| Crystal | Space group | System | Method | Remark | Result |
|---|---|---|---|---|---|
| gaseous Ti(OEt)⁺ | - | cation of: ethoxotitanium | ωB97M-V//ωB97X-D3(BJ) | - | ground-state spin multiplicity 3 |
| tetragonal (P42/nmc) HfO2:Sc with Sc at a cation-site fraction of 6.25% and compensating V_O at an O-site fraction of 1.56% | - | epitaxially strained to the (001) plane of the polar phase at -2% biaxial strain, in its own lowest-energy orientation, single Hf30Sc2O63 SQS | r²SCAN | not checked against measurements | mean optical permittivity 4.74 |
| amorphous SiO2 slab bearing 4.1 OH per square nanometer of surface | - | band of the bend of OH bonded to Si (mixed with the rock of CH3 bonded to N; the highest in wavenumber of 3 such; one mode per cell) at the reacting site before the step O-H* + O-SiMe2(NMe2)* → (O)2SiMe2* + HNMe2 (earlier: SiMe2(NMe2)2 binds at O-H and loses NMe2 as HNMe2), cell covering 1.5 square nanometres | r²SCAN+rVV10 | not checked against measurements; one small patch, and a learned potential made the glass | infrared intensity (per cell, field normal to the surface) 0.1 km/mol |
| amorphous mixed oxide of indium, gallium and zinc in the atomic proportions 10:1:1 | - | In atom (bonded to 6 O; to 5 O without the defect; 3.80 Å from the defect) at an O vacancy holding one H (charge +1; as H on metal; the missing O was bonded to 4 In; nearest metals In at 2.1 Å, In at 2.2 Å, In at 2.3 Å, In at 2.6 Å and In at 3.5 Å) | HSE06 on r²SCAN geometries | such values missed their lab check, which had only other elements; a learned potential made the glass; the sign means little, as η is near 1 | quadrupole coupling C_Q of ¹¹⁵In -370 MHz |
| a single Pt adatom on Cu(100) under 1.5% of biaxial tension | - | - | r²SCAN+rVV10 | not checked against measurements | hopping diffusion barrier in the easiest direction 1.069 eV; barrier for exchange with a surface atom 0.642 eV |
| third transition state in the aqueous cleavage of the Si-N bond of Si(NH2)2(OH)-NHSiH3 (a cluster model of silicon nitride) by F⁻ with NH4⁺ | - | 3 further explicit waters, etchant at 1 mol/L, its parts already together, associative path; at this point: H transfer | ωB97M-V/SMD//B3LYP-D4 | - | Si-N Wiberg bond order (bond to the leaving group) 0.74; intrinsic atomic orbital charge on the central Si 1.78 e; intrinsic atomic orbital charge on the leaving N -1.18 e |
| ferroelectric LiNbO3 | R3c | Sb on Nb's site, with the pure elements as reservoirs | r²SCAN with HSE06 band edges | not checked against measurements | formation energy with Fermi level in mid gap 4.92 eV; most stable charge with Fermi level in mid gap 0.00 e |
| amorphous mixed oxide of indium, gallium and zinc in the atomic proportions 4:2:3 | - | In atom (bonded to 4 O; to 5 O without the defect; 3.24 Å from the defect) at an O vacancy holding two H (charge +2; as one H on metal and a hydroxyl; the missing O was bonded to 1 In, 1 Ga and 2 Zn; nearest metals Ga at 1.8 Å, Zn at 2.1 Å, In at 2.5 Å, Zn at 2.9 Å and Zn at 3.5 Å) | r²SCAN | such values missed their lab check, which had only other elements; a learned potential made the glass | quadrupole coupling C_Q of ¹¹⁵In 256 MHz; field-gradient asymmetry η 0.52 |